{"compound": "Ti6O", "space_group": "Cmmm", "system": "(100) surface, 8.8 Å film", "method": "PET-MAD-S 1.6 (machine-learned potential)", "surface energy γ [J m-2]": 2.17}
{"compound": "Zr6TeSSe10", "space_group": "P1", "method": "hybrid DFT (HSE06)", "calculated band gap [eV]": 0.87}
{"compound": "(010)-oriented Pb4SnS4Se surface", "space_group": "Cm", "system": "film 8.4 angstroms in thickness", "method": "hybrid DFT (HSE06)", "avg. NN distance rNN [Å]": 2.705, "height difference between the highest and lowest nuclei in the film [Å]": 6.831, "shortest nearest-neighbor distance [Å]": 2.597}
{"compound": "LaZnGa3", "space_group": "I4mm", "system": "substitutional germanium impurity at the gallium site (Ge_Ga) (5-fold site), 1 of 15 replaced", "method": "DFT (r2SCAN)", "energy of substitution [eV]": 0.38}
{"compound": "(100)-oriented Cu3InSe4 surface", "space_group": "I-42m", "system": "film 8.4 angstroms in thickness", "method": "DFT-PBEsol", "electron work function [eV]": 4.99}
{"compound": "Mg4PdPtH8", "space_group": "Cmmm", "method": "hybrid DFT (HSE06)", "remark": "doubtful: it includes the strain energy of another functional's geometry", "mixing energy relative to Mg2PdH4 and Mg2PtH4 in the I4/mmm structure [meV atom⁻¹]": 0.224}
{"compound": "(001)-oriented TaW2Mo8 surface", "space_group": "C2/m", "system": "film 11.9 angstroms in thickness", "method": "optPBE-vdW", "electron work function [eV]": 4.17}
{"compound": "La3IrPd2Sn3", "space_group": "P-62m", "system": "neutral palladium-on-lanthanum antisite defect (Pd_La), 27-atom cell, μi = μi(pure element)", "method": "DFT (r2SCAN)", "E_f [eV]": 2.93}